Pt5InSi in P4/mmm; r2SCAN; signed spin polarisation of the current (majority +, minority −): 0.0 %; lowest Drude plasma frequency in any crystal direction: 4.25 eV; largest principal value of the plasma frequency tensor: 4.79 eV; bulk resistivity times mean free path, ρ$_{0λ}$: 14.3 10⁻¹⁶ Ω m²; ρλ figure of merit along the optimum axis: 13.6 10⁻¹⁶ Ω m²; (ρλ)_max (worst axis): 15.9 10⁻¹⁶ Ω m²
tetragonal NiNb$_4$Si in P4/mcc; r2SCAN; signed spin polarisation of the current (majority +, minority −): 0.0 %; lowest Drude plasma frequency in any crystal direction: 2.22 eV; largest principal value of the plasma frequency tensor: 3.38 eV; bulk resistivity times mean free path, ρ$_{0λ}$: 16.5 10⁻¹⁶ Ω m²; ρλ figure of merit along the optimum axis: 10.7 10⁻¹⁶ Ω m²; (ρλ)_max (worst axis): 22.5 10⁻¹⁶ Ω m²